Simulation summary

r2SCAN predicts that Hf<sub>3</sub>TiCN<sub>3</sub> (I4mm) has a formation energy of -1.74 eV per atom.
r2SCAN predicts that ordered Sc<sub>0.5</sub>In<sub>0.5</sub>N (I4<sub>1</sub>/amd) has a formation energy of -1.04 eV per atom.